Computed values

[transition-state theory on HSE06-D3(BJ)//r2SCAN+rVV10] amorphous HfO2 with 6.7 OH per nm², reaction O-[C3H9Si]* + HfCp(OMe)3 → O-Hf(C5H5)(OMe)2* + [C3H9Si]OMe (HfCp(OMe)3 = (cyclopentadienyl)trimethoxohafnium) at a full inhibitor layer of (dimethylamino)trimethylsilane (bound by SiMe3(NMe2) + H* → SiC3H9* + C2H7N; 2.5 per nm²), 1.19 nm² cell, gas at 10 Pa (remark: not checked against measurements; from a constrained structure, not a true saddle; one patch of a glass that a learned potential made; the separated products may be too high; with estimated vibrations): log10(net TOF / s⁻¹) at 150 °C, without competing reactions = -13.4, log10(net TOF / s⁻¹) at 250 °C, without competing reactions = -12.2, log10(net TOF / s⁻¹) at 350 °C, without competing reactions = -11.4